Calculated properties

[SevenNet-l3i5 (machine-learned potential)] Y2O3 [Pccn]: energy relative to the P42/mcm structure = -168.5 meV/atom